{"compound": "zeta-Fe2N-type ditungsten carbide", "method": "revTPSS", "formation energy [eV/atom]": -0.09, "experiment": "W2C (phase not stated): formation enthalpy -6.3 kcal/mol (298 K, combustion calorimetry)"}
{"compound": "rhombohedral InGa2AlO6", "space_group": "R3", "method": "DFT-PBE", "formation energy [eV/atom]": -2.01}